Calculated properties

Formula, Case, Theory, Remark, Molecular adsorption energy (negative if bound) [eV]
amorphous SiO2 with 4.1×10¹⁴ OH/cm², "MoOCl4 adsorbed on a full inhibitor layer of butylphosphonic acid (bound by BuPO3H2 + OH* → PC4H10O3* + H2O; 3.4 per nm²), less one molecule per cell,, cell footprint 1.45 nm²", optB88-vdW//r2SCAN+rVV10, not checked against measurements; one patch of a glass that a learned potential made; the slab has a lower form, -1.56
hydroxylated monoclinic ZrO2 (-111) surface with a bridging OH density of 4.5 nm⁻², "bis(cyclopentadienyl)ruthenium adsorbed, cell footprint 1.33 nm²", optB88-vdW//r2SCAN+rVV10, not checked against measurements, -0.91
"NH2/NH-terminated amorphous Si3N4 (4.3 NH2/nm², 4.3 NH/nm²)", "tricarbonyl(1,3-cyclohexadiene)ruthenium adsorbed on a full inhibitor layer of acetylacetone (enol) (bound by Hacac + NH2* → C5H7O2* + NH3; 3.4 per nm²), less one molecule per cell,, cell footprint 1.16 nm²", optB88-vdW//r2SCAN+rVV10, not checked against measurements; one patch of a glass that a learned potential made; the slab has a lower form, -0.99
clean TiN(100), "tricarbonyl(2,3-dimethylbutadiene)ruthenium adsorbed on a full inhibitor layer of acetic acid (bound by AcOH → C2H3O2* + ½ H2; 5.6 per nm²), cell footprint 1.78 nm²", rev-vdW-DF2//r2SCAN+rVV10, not checked against measurements; its electronic state is in doubt, -0.30
"amorphous Si2N2O surface terminated with 1.7 NH2, 3.4 OH and 3.4 NH groups per nm²", "PCl3 adsorbed, cell footprint 1.18 nm²", HSE06-D3(BJ)//r2SCAN+rVV10, not checked against measurements; one patch of a glass that a learned potential made; the slab has a lower form, -0.64
1 ML H(fcc)/Ru(0001), "(dimethylamino)trimethylsilane adsorbed, cell footprint 1.01 nm²", rev-vdW-DF2//r2SCAN+rVV10, not checked against measurements, -0.61
bare W(110), "(diisopropylamino)silane adsorbed on a full inhibitor layer of (dimethylamino)trimethylsilane (bound by SiMe3(NMe2) → SiC5H14N* + ½ H2; 2.0 per nm²), less one molecule per cell,, 1.48 nm² cell", optB88-vdW//r2SCAN+rVV10, not checked against measurements, -3.09
clean Mo(110) surface, "MoCl5 adsorbed on a full inhibitor layer of methanesulfonic acid (bound by MeSO3H → CH3SO3* + ½ H2; 5.9 per nm²), less one molecule per cell,, cell footprint 1.54 nm²", r2SCAN+rVV10, "not checked against measurements; the adsorbed precursor is ionized, so this holds only at about one per cell; the reference layer relaxed to a lower form", -2.90
pristine amorphous Al2O3, "MoO2Cl2 adsorbed on a full inhibitor layer of (dimethylamino)trimethylsilane (bound by SiMe3(NMe2) → SiC4H12N* + CH3*; 0.9 per nm²), cell footprint 1.11 nm²", optB88-vdW//r2SCAN+rVV10, not checked against measurements; includes a rearrangement of the surface; one patch of a glass that a learned potential made, -1.77
amorphous HfO2 with 6.7×10¹⁴ OH/cm², "HfI4 adsorbed on a full inhibitor layer of ethanol (bound by EtOH + OH* → C2H5O* + H2O; 5.9 per nm²), less one molecule per cell,, cell footprint 1.19 nm²", r2SCAN+rVV10, not checked against measurements; one patch of a glass that a learned potential made, -0.77
bare Cu(111), "HfCl4 adsorbed on a full inhibitor layer of diethyl sulfide (bound by Et2S → C4H9S* + ½ H2; 2.7 per nm²), less one molecule per cell,, 1.48 nm² cell", rev-vdW-DF2//r2SCAN+rVV10, not checked against measurements, -1.10